We ran DFT-LDA on a Nb substitutional on Ru (Nb_{Ru}) in modified-fluorite ruthenium dioxide (1 in 8) and found that its density of electronic states g(E) within roughly 0.4 eV on either side of the Fermi level is 0.591 states/eV per atom.

We ran r2SCAN-L on a neutral Nb-site vacancy (V_{Nb}) (site 3 of 5) in TaNb₇AsP₇ (P2) (32-atom cell) and found that its density of electronic states g(E) within roughly 0.4 eV on either side of the Fermi level is 0.426 states/eV per atom.

We ran HSE on a Zr substitutional on Nb (Zr_{Nb}) in niobium monosulfide (P3m1) (1 in 18) and found that its density of electronic states g(E) within roughly 0.4 eV on either side of the Fermi level is 0.485 states/eV per atom.

When Hf2Zr2S7Te (Pm) is calculated with DFT-LDA, the density of electronic states g(E) within roughly 0.4 eV on either side of the Fermi level is 0.156 states/eV per atom.

We ran r2SCAN+SOC on TaNb₅C₃ (R3) (remark: doubtful: the average over energy may be far from the value at the Fermi level itself, and can even change the other way) and found that its density of electronic states g(E) within roughly 0.4 eV on either side of the Fermi level is 0.364 states/eV per atom.

We ran r2SCAN+rVV10 on neutral antisite vanadium on the W sublattice (8-fold site) in Ti₂V₂W₃ (R3̄m) (28-atom cell) and found that its density of electronic states g(E) within roughly 0.4 eV on either side of the Fermi level is 1.302 states/eV per atom.

When Nb₃W₂ (C2/m) is calculated with r²SCAN, the density of electronic states g(E) within roughly 0.4 eV on either side of the Fermi level is 0.817 states/eV per atom.

When CaMg₂Cu₄ (I4/mmm) is calculated with TASK, the density of electronic states g(E) within roughly 0.4 eV on either side of the Fermi level is 0.336 states/eV per atom.